Computed values

quartz-type BAsO4 / r²SCAN / E_f: -1.8 eV per atom
TiYKO4 (#113) / r2SCAN+rVV10 / E_f: -3.3 eV per atom
PbIF (#129) / vdW-DF-cx / E_f: -1.5 eV per atom
Al2NiCo (#225) / r²SCAN / E_f: -0.6 eV per atom
SrBr2·2H2O (#15) / r2SCAN+rVV10 / E_f: -1.6 eV per atom [observed: SrBr2(H2O)2 (phase not stated): formation enthalpy -1330 kJ/mol (single crystal)]
SnTl2Cl4F2 (#12) / r2SCAN+rVV10 / E_f: -1.7 eV per atom
AlScMg2O5 (#194) / r²SCAN / E_f: -3.3 eV per atom
PtPd2Sc3Gd3 (#189) / r²SCAN / E_f: -0.7 eV per atom
Pd8Ba3 (#160) / r²SCAN / E_f: -0.5 eV per atom
Hf2Ge3Sb (#11) / r²SCAN / E_f: -0.4 eV per atom
TiPd2Al7 (I4/mmm) / r²SCAN / E_f: -0.6 eV per atom
AuPd3Y2Ba2 (#25) / r²SCAN / E_f: -0.7 eV per atom
Pt2CsGe2 (#139) / r²SCAN / E_f: -0.5 eV per atom
Sc3Os3GeSi2 (P-62m) / r²SCAN / E_f: -0.7 eV per atom
GaTeCl (#156) / r2SCAN+rVV10 / E_f: -0.8 eV per atom
Ni2B (#140) / GGA-PBE / E_f: -0.3 eV per atom [observed: formation enthalpy -63.8 kJ/mol, or -0.22 eV/atom (tetragonal, 298 K)]